First-principles data

Task: estimate the r2SCAN+rVV10 result for Ra2P2S6 (P21/c).
Answer: cell volume per atom 26.3 Å^3/atom

Q: What does r2SCAN give for Pd5GaSb (P4/mmm)?
A: The plasma energy is 3.39 eV, the Fermi velocity vF (rms) is 7.22 ×10⁵ m/s, the λ × ρ0 is 32.5 ×10⁻¹⁶ Ω m², the smallest principal plasma frequency is 3.04 eV, the Drude plasma energy (maximum over directions) is 4.00 eV and the product of bulk resistivity and mean free path (ρ0λ) along the optimal axis is 24.3 ×10⁻¹⁶ Ω m².

Q: What does r2SCAN+rVV10 give for Ca2Ge2Sb (P4/mbm)?
A: The absorption cross section per unit volume of a small sphere in water from 400 to 700 nm is 13 μm²/μm³ and the absorption cross section per unit volume of a small sphere in water from 700 to 1350 nm is 8.6 μm²/μm³.

Task: estimate the r2SCAN+rVV10 result for C14H23NO2 (P-1).
Answer: average QTAIM charge of C 0.20 e, average QTAIM charge of H 0.04 e, average QTAIM charge of O -1.22 e and average QTAIM charge of N -1.25 e

Task: estimate the r2SCAN+rVV10 result for KMnBi (P4/nmm).
Answer: enthalpy of formation -0.40 eV atom⁻¹

Q: What does r2SCAN give for MgZrRh (P4/nmm)?
A: The Zr quadrupolar coupling constant CQ (absolute value) is 16.2 MHz, the highest Zr NQR frequency is 4.86 MHz, the Vzz(Rh) is -5.16 ×10²¹ V/m² and the asymmetry parameter of the electric field gradient at Rh is 0.00.

Q: What does r2SCAN give for La4RhZn (F-43m)?
A: The Vzz(Rh) is 10.4 ×10²¹ V/m², the asymmetry parameter of the electric field gradient at Rh is 0.00, the Vzz(Zn) is 0.40 ×10²¹ V/m², the asymmetry parameter of the electric field gradient at Zn is 0.00, the Zn quadrupolar coupling constant CQ (absolute value) is 1.17 MHz and the highest Zn NQR frequency is 0.352 MHz.

Q: What does r2SCAN give for Hf(Se2O5)(SeO4) (Cc)?
A: The enthalpy of formation is -1.39 eV atom⁻¹.

Task: estimate the r2SCAN result for BaMg4In2 (P42/mnm).
Answer: plasma energy 3.28 eV, Fermi velocity vF (rms) 4.29 ×10⁵ m/s, λ × ρ0 21.5 ×10⁻¹⁶ Ω m², smallest principal plasma frequency 3.23 eV, Drude plasma energy (maximum over directions) 3.38 eV and product of bulk resistivity and mean free path (ρ0λ) along the optimal axis 20.5 ×10⁻¹⁶ Ω m²

Q: What does r2SCAN+SOC give for LiY4BiS8 (R3m)?
A: The VB spin splitting is 0.00 meV and the SOC-induced conduction-band spin splitting is 0.00 meV.

Q: What does r2SCAN give for La3BiO4Se3 (Amm2)?
A: The n-type DOS effective mass is 0.90 mₑ, the Nc at 300 K is 2.2e+19 cm^-3, the gap to the next-higher conduction band is 0.17 eV, the effective mass of a hole (m*h) is 1.0 mₑ, the hole density-of-states effective mass is 1.6 mₑ and the Nv at 300 K is 5e+19 cm^-3.

Task: estimate the r2SCAN+rVV10 result for Zr3SeCl7 (P3m1).
Answer: largest magnetic moment from the spin density integrated over an atomic sphere 0.49 Bohr magnetons

Task: estimate the r2SCAN+rVV10 result for Fr2NiSe2 (Immm).
Answer: electron mass parallel to the b-axis 1.2 mₑ, me* along a 1.3 mₑ and electron effective mass me* along the c direction 3.5 mₑ

Task: estimate the HSE06 result for Sr2ScSbO6 (P21/c).
Answer: calculated energy gap 5.71 eV

Task: estimate the HSE06 result for NaScSiS4 (P21/m).
Answer: calculated energy gap 2.94 eV

Task: estimate the r2SCAN result for AgVTeO5 (P21/c).
Answer: hole effective mass at 7° from [10−1] 1.7 mₑ, mh* (∥ b) 3.9 mₑ and hole effective mass at 3° from [101] 13 mₑ